| Crystal | Space group | System | Theory | Remark | Result |
|---|---|---|---|---|---|
| güggenite (MgCu2O3) | - | arsenic replacing oxygen (4-fold site), 1-in-24 replacement | SOGGA11 | - | DOS near E_F (about ±0.4 eV) 0.389 states/eV per atom |
| rhombohedral CdIn4Sb4S | R3m | (11-20) surface, thickness t = 6.8 Å | LDA | - | IP 4.96 eV |
| monoclinic ordered In0.25Al0.75P | Cm | - | HSE06 | - | lattice parameter along the a axis 14.61 Å; unit cell dimension b 3.937 Å; unit-cell parameter c 6.819 Å; volumetric mass density 3.057 g/cm3; average nearest-neighbor distance ⟨d_NN⟩ 2.388 Å; interaxial angle β in the conventional cell 117.7 ° |
| V2NAs | P63/mmc | (11-20) surface, 6.1 Å film | PBEsol | - | surface formation energy 1.89 J m-2 |
| trigonal Sr3NbFe2O9 | P-3m1 | neutral strontium vacancy (site 1 of 2), 45-atom simulation cell, with respect to the elemental phases | HSE06 | doubtful: it includes the strain energy of another functional's geometry | formation energy 8.35 eV |
| SrAg2GaS4 | - | slab model of the (100) surface, roughly 10 angstroms thick, using the ordered phase's crystallographic axes | HSE06 | - | electron work function 6.39 eV |
| V4AuCuC2 | P-6m2 | neutral V vacancy (site 2 of 2), 32-atom cell | HISS | - | DOS near E_F (about ±0.4 eV) 0.459 states/eV per atom |
| tetragonal TbNi2P2 | I4/mmm | (100) surface, thickness t = 3.8 Å | HSE06 | doubtful: it includes the strain energy of another functional's geometry | surface formation energy 1.59 J m-2 |
| orthorhombic ordered Ba0.75Sr0.25O | Amm2 | - | HSE06 | doubtful: two programs disagree under PBEsol | atomic volume 26.0 Å3/atom |
| cubic magnesium telluride | F-43m | arsenic replacing tellurium, 1-in-16 replacement | r2SCAN | - | substitution energy E_sub 2.32 eV |
| orthorhombic Ba2ZnSi3 | Fmmm | neutral silicon vacancy (site 1 of 2), 24-atom simulation cell, with respect to the elemental phases | OFR2 | doubtful: it includes the strain energy of another functional's geometry | formation energy 2.16 eV |
| MgLaCoAl2 | P4/mmm | neutral Al-on-La antisite, 30-atom cell | r2SCAN | - | DOS near E_F (about ±0.4 eV) 0.485 states/eV per atom |